Computed values

[DFT-PBEsol] 61° asymmetrical (-7 -1 2)/(-5 3 2) grain boundary of RhSi (MnP structure) (remark: not checked against measurements; a lower structure may exist): GBE = 1.22 J/m²
[ωB97M-V//ωB97X-D3(BJ)] removal of OH from gaseous IrO(OH)2 to leave IrO(OH) (remark: not checked against measurements): dissociation energy at 0 K = 2.95 eV
[LDA + Kubo-Greenwood on PBEsol geometries] TiN (Fm-3m), randomly placed N vacancies, 5.8 per 100 lattice sites, or 12% of the N sites, atoms at rest, averaged over directions (remark: not checked against measurements): electrical resistivity in the T → 0 limit = 77.8 μΩ·cm, residual resistivity per unit defect concentration = 13 μΩ cm per % of sites
[DFT-PBEsol] TiO2:Al,H (rutile, 1 Al_Ti + 1 H_i in 8 f.u.), lowest arrangement found, (110) film at 0% biaxial strain, space group P1, the ideal rutile cell's axes a ≤ b, single domain at 0 K and fixed strain (remark: the same calculation in r2SCAN+rVV10 missed its lab check; seems to include a switch that may be irreversible; the cell is polar, so this may be a frozen ferroelectric's response; r2SCAN+rVV10 missed a lab check of how strain shifts anatase's soft mode; undoped rutile TiO2 comes out much too soft): out-of-plane ΔP at 1 MV/cm (softer polarity) = 19.76 μC cm⁻², out-of-plane W_st at 1 MV/cm (softer field polarity) = 6.97 J/cm³
[r2SCAN-D4/SMD//B3LYP-D4 with 12 explicit outer waters] Zn(C2H3O2)(H2O)5+ + C2H3O2- = Zn(C2H3O2)2(H2O)4 + H2O (aqueous), ligand, in any protonation state: acetate (remark: the same calculation in ωB97M-V/SMD missed its lab check; the method's mean absolute error on like measurements is 1.9 log units): decadic logarithm of the complexation constant at 25 °C = 1.8
[DFT (r2SCAN)] LaRu2P2 (I4/mmm), r2SCAN structure: (ρ₀λ)_a, constant mean free path = 18.1 ×10⁻¹⁶ Ω m², ρλ along the c axis at constant λ = 9.21 ×10⁻¹⁶ Ω m², ρλ product (constant mean free path, from the direction-averaged conductivity) = 13.7 ×10⁻¹⁶ Ω m²
[LAK] Pd5ZnSe (P4/mmm), r2SCAN structure: (ρ₀λ)_a, constant mean free path = 28.2 ×10⁻¹⁶ Ω m², ρλ along the c axis at constant λ = 20.5 ×10⁻¹⁶ Ω m², ρλ product (constant mean free path, from the direction-averaged conductivity) = 25.0 ×10⁻¹⁶ Ω m²
[B3LYP-D4/C-PCM] first transition state in the aqueous cleavage of the Si-N bond of Si(OSiH3)(NH2)2-NHSiH3 (a cluster model of silicon oxynitride) by acid hydrolysis with H3O⁺, 3 further explicit waters, etchant at 1 mol/L, associative path; at this point: Si-O forms: length of the Si–N bond to the leaving group = 1.704 Å, imaginary-mode frequency ν_i (magnitude) = 125 cm^-1, Si-O distance (forming bond) = 2.380 Å, angle of the bond being formed to the leaving-group bond = 81 deg